Simulation summary

Q: What does GFN1-xTB (tight binding) give for monoclinic GeSi₂N₄ (P2₁/m)?
A: The effective mass of electrons is 0.98 m_e.

Q: What does PET-OMat-S (machine-learned potential) give for monoclinic Al₂In₄P₃Sb₃ (Cm)?
A: The frequency of the lowest Γ-point optical mode (negative values denote imaginary frequencies) is 31.42 cm⁻¹.

Task: estimate the DFT-PBEsol result for tetragonal WTiYbO₆ (P4mm).
Answer: formation energy -2.9 eV atom⁻¹

Task: estimate the DFT (LDA) result for AsSb3SeTe5 (Cm).
Answer: formation energy 0.0 eV atom⁻¹